Computed values

A neutral Zr antisite on the Ru site (Zr_{Ru}) in B2 ZrRu in No. 221 (supercell size: 32 atoms) was studied in PBEsol, where its density of electronic states g(E) within roughly 0.4 eV on either side of the Fermi level equals 0.496 states/eV per atom.